YVO4 in I4_1/amd, temperature: 300, grain: 20, mass of: Y, mass: 45.0 by Boltzmann equation in PET-MAD, on a structure that the potential relaxed and DFT didn't, with Y's mass set to 45 -> relative coherence contribution to the lattice thermal conductivity at room temperature (BTE, machine-learned potential, mass of one element modified) 4.52 %, MLP-BTE ratio of four-phonon to total scattering for heat-conducting modes at room temperature, with the mass of one atomic species altered 10.2 %, phonon MFP at 50% κL accumulation at room temperature from the MLIP-based BTE with the atomic mass of one element modified 26.5 nm, κ_lat(300 K) along the a axis from the BTE with MLIP force constants and mass substitution on one element 9.08 W m⁻¹ K⁻¹, b-axis lattice thermal conductivity κ_lat at room temperature with mass substitution on one element (machine-learned interatomic potential, phonon BTE) 9.08 W m⁻¹ K⁻¹, lattice thermal conductivity along the c axis at room temperature (BTE, machine-learning potential) with the atomic mass of one element changed 15.98 W m⁻¹ K⁻¹
ZnO in Fm-3m, temperature: 300, mass of: Zn, mass: 24.3 by Boltzmann equation in PET-MAD, on a structure that the potential relaxed and DFT didn't, with Zn's mass set to 24.3 -> relative coherence contribution to the lattice thermal conductivity at room temperature (BTE, machine-learned potential, mass of one element modified) 3.00 %, MLP-BTE ratio of four-phonon to total scattering for heat-conducting modes at room temperature, with the mass of one atomic species altered 17.0 %, phonon MFP at 50% κL accumulation at room temperature from the MLIP-based BTE with the atomic mass of one element modified 11.3 nm, κ_lat(300 K) along the a axis from the BTE with MLIP force constants and mass substitution on one element 20.25 W m⁻¹ K⁻¹, b-axis lattice thermal conductivity κ_lat at room temperature with mass substitution on one element (machine-learned interatomic potential, phonon BTE) 20.25 W m⁻¹ K⁻¹, lattice thermal conductivity along the c axis at room temperature (BTE, machine-learning potential) with the atomic mass of one element changed 20.25 W m⁻¹ K⁻¹
GaPO4 in Cmcm, temperature: 300, mass of: Ga, mass: 49.4 by Boltzmann equation in PET-MAD, on a structure that the potential relaxed and DFT didn't, with Ga's mass set to 49.4 -> relative coherence contribution to the lattice thermal conductivity at room temperature (BTE, machine-learned potential, mass of one element modified) 4.24 %, MLP-BTE ratio of four-phonon to total scattering for heat-conducting modes at room temperature, with the mass of one atomic species altered 8.9 %, phonon MFP at 50% κL accumulation at room temperature from the MLIP-based BTE with the atomic mass of one element modified 25.4 nm, κ_lat(300 K) along the a axis from the BTE with MLIP force constants and mass substitution on one element 11.22 W m⁻¹ K⁻¹, b-axis lattice thermal conductivity κ_lat at room temperature with mass substitution on one element (machine-learned interatomic potential, phonon BTE) 9.09 W m⁻¹ K⁻¹, lattice thermal conductivity along the c axis at room temperature (BTE, machine-learning potential) with the atomic mass of one element changed 6.10 W m⁻¹ K⁻¹